Simulation summary

When NbNiB2 (space group Pnma) is calculated with r2SCAN, the mean Bader basin volume (Nb) is 11.5 Å³, the mean Bader basin volume (Ni) is 10.2 Å³ and the mean Bader basin volume (B) is 8.2 Å³.

We ran r2SCAN on zircon-type scandium(III) phosphate (space group I41/amd) and found that its mean Bader basin volume (Sc) is 8.1 Å³, its mean Bader basin volume (P) is 2.7 Å³ and its mean Bader basin volume (O) is 13.0 Å³.

When Rb2NpO4 (space group I4/mmm) is calculated with r2SCAN+U, the mean Bader basin volume (Rb) is 25.8 Å³, the mean Bader basin volume (Np) is 13.9 Å³ and the mean Bader basin volume (O) is 15.9 Å³.

We ran r2SCAN on VTc2Se4 (space group P1) and found that its mean Bader basin volume (V) is 9.4 Å³, its mean Bader basin volume (Tc) is 14.1 Å³ and its mean Bader basin volume (Se) is 27.5 Å³.

We ran r2SCAN on NaZnGaF6 (space group P-31c) and found that its mean Bader basin volume (Na) is 8.4 Å³, its mean Bader basin volume (Zn) is 8.7 Å³, its mean Bader basin volume (Ga) is 6.5 Å³ and its mean Bader basin volume (F) is 14.8 Å³.

We ran r2SCAN+rVV10 on CeSe2Br2 (space group C2/m) and found that its mean Bader basin volume (Ce) is 18.7 Å³, its mean Bader basin volume (Se) is 32.3 Å³ and its mean Bader basin volume (Br) is 35.3 Å³.

We ran r2SCAN on MnPt2O6 (space group P-31m) and found that its mean Bader basin volume (Mn) is 7.3 Å³, its mean Bader basin volume (Pt) is 11.8 Å³ and its mean Bader basin volume (O) is 10.0 Å³.

We ran r2SCAN on V6FeCo (space group Pm-3) and found that its mean Bader basin volume (V) is 11.1 Å³, its mean Bader basin volume (Fe) is 16.0 Å³ and its mean Bader basin volume (Co) is 16.2 Å³.

When Ba2Ag2F7 (space group C2/m) is calculated with r2SCAN, the mean Bader basin volume (Ag) is 17.7 Å³, the mean Bader basin volume (Ba) is 24.5 Å³ and the mean Bader basin volume (F) is 14.8 Å³.

When Na2LiAu3 (space group P63/mmc) is calculated with r2SCAN, the mean Bader basin volume (Na) is 9.5 Å³, the mean Bader basin volume (Li) is 3.6 Å³ and the mean Bader basin volume (Au) is 30.9 Å³.

When K8Sb2Te (space group Immm) is calculated with r2SCAN+rVV10, the mean Bader basin volume (K) is 25.5 Å³, the mean Bader basin volume (Sb) is 74.3 Å³ and the mean Bader basin volume (Te) is 72.3 Å³.

When Zn2(OH)3Cl (space group Pnma) is calculated with r2SCAN, the mean Bader basin volume (Zn) is 9.6 Å³, the mean Bader basin volume (O) is 14.6 Å³, the mean Bader basin volume (H) is 2.5 Å³ and the mean Bader basin volume (Cl) is 28.2 Å³.

When Ca6PdPt2 (space group Immm) is calculated with r2SCAN, the mean Bader basin volume (Ca) is 16.8 Å³, the mean Bader basin volume (Pd) is 50.0 Å³ and the mean Bader basin volume (Pt) is 51.5 Å³.

We ran r2SCAN on SrBr2·2H2O (space group C2/c) and found that its mean Bader basin volume (Sr) is 18.4 Å³, its mean Bader basin volume (O) is 16.5 Å³, its mean Bader basin volume (H) is 2.3 Å³ and its mean Bader basin volume (Br) is 37.4 Å³.

We ran r2SCAN+rVV10 on Au2InGeTe4 (space group I-4) and found that its mean Bader basin volume (Au) is 29.6 Å³, its mean Bader basin volume (In) is 25.4 Å³, its mean Bader basin volume (Ge) is 24.1 Å³ and its mean Bader basin volume (Te) is 37.3 Å³.

We ran r2SCAN+rVV10 on BaAg2SiSe4 (space group I222) and found that its mean Bader basin volume (Ag) is 22.1 Å³, its mean Bader basin volume (Ba) is 27.0 Å³, its mean Bader basin volume (Si) is 8.2 Å³ and its mean Bader basin volume (Se) is 31.7 Å³.

When BaZn2Al2 (space group I4/mmm) is calculated with r2SCAN, the mean Bader basin volume (Ba) is 26.2 Å³, the mean Bader basin volume (Zn) is 24.3 Å³ and the mean Bader basin volume (Al) is 18.1 Å³.

We ran r2SCAN on TiVAl6 (space group P4/mmm) and found that its mean Bader basin volume (Ti) is 12.3 Å³, its mean Bader basin volume (V) is 13.7 Å³ and its mean Bader basin volume (Al) is 16.0 Å³.

When calcium gallium sulfide (CaGa2S4) (space group P21/c) is calculated with r2SCAN, the mean Bader basin volume (Ca) is 14.2 Å³, the mean Bader basin volume (Ga) is 12.2 Å³ and the mean Bader basin volume (S) is 30.2 Å³.

When TlGa4I5 (space group Immm) is calculated with r2SCAN+rVV10, the mean Bader basin volume (Tl) is 31.9 Å³, the mean Bader basin volume (Ga) is 24.8 Å³ and the mean Bader basin volume (I) is 45.6 Å³.

We ran r2SCAN on Nb6VW2 (space group C2/m) and found that its mean Bader basin volume (Nb) is 16.5 Å³, its mean Bader basin volume (V) is 12.1 Å³ and its mean Bader basin volume (W) is 20.8 Å³.

We ran r2SCAN on Lu4C7 (space group P21/c) and found that its mean Bader basin volume (Lu) is 13.1 Å³ and its mean Bader basin volume (C) is 13.4 Å³.

When Ti2AuZn (space group P4/mmm) is calculated with r2SCAN, the mean Bader basin volume (Ti) is 11.6 Å³, the mean Bader basin volume (Au) is 24.8 Å³ and the mean Bader basin volume (Zn) is 16.5 Å³.

We ran r2SCAN on Ba4SrGa5Sn (space group P-6m2) and found that its mean Bader basin volume (Ba) is 29.6 Å³, its mean Bader basin volume (Sr) is 23.6 Å³, its mean Bader basin volume (Ga) is 26.1 Å³ and its mean Bader basin volume (Sn) is 61.5 Å³.

We ran r2SCAN+rVV10 on La4SiAsTe2 (space group P2/m) and found that its mean Bader basin volume (La) is 24.0 Å³, its mean Bader basin volume (Si) is 37.1 Å³, its mean Bader basin volume (As) is 36.4 Å³ and its mean Bader basin volume (Te) is 42.9 Å³.

We ran r2SCAN on Cu2MgO4 (space group Pbcm) and found that its mean Bader basin volume (Cu) is 8.5 Å³, its mean Bader basin volume (Mg) is 4.9 Å³ and its mean Bader basin volume (O) is 11.6 Å³.

When AuSb (space group Cmcm) is calculated with r2SCAN+rVV10, the mean Bader basin volume (Au) is 22.8 Å³ and the mean Bader basin volume (Sb) is 24.6 Å³.

We ran r2SCAN on Ti2WFe (space group P4/mmm) and found that its mean Bader basin volume (Ti) is 10.2 Å³, its mean Bader basin volume (W) is 21.7 Å³ and its mean Bader basin volume (Fe) is 17.1 Å³.

We ran r2SCAN+rVV10 on C11H14ClNOS (space group P21) and found that its mean Bader basin volume (C) is 10.0 Å³, its mean Bader basin volume (H) is 6.7 Å³, its mean Bader basin volume (O) is 18.6 Å³, its mean Bader basin volume (N) is 15.2 Å³, its mean Bader basin volume (S) is 14.6 Å³ and its mean Bader basin volume (Cl) is 30.6 Å³.

When CoU2S5 (space group C2/c) is calculated with r2SCAN, the mean Bader basin volume (Co) is 10.7 Å³, the mean Bader basin volume (U) is 18.4 Å³ and the mean Bader basin volume (S) is 22.1 Å³.

When Ba8Ag2In3 (space group Cmmm) is calculated with r2SCAN, the mean Bader basin volume (Ba) is 38.0 Å³, the mean Bader basin volume (Ag) is 56.1 Å³ and the mean Bader basin volume (In) is 55.4 Å³.

We ran r2SCAN+rVV10 on BaCa3Pt (space group I4mm) and found that its mean Bader basin volume (Ba) is 40.0 Å³, its mean Bader basin volume (Ca) is 30.4 Å³ and its mean Bader basin volume (Pt) is 63.7 Å³.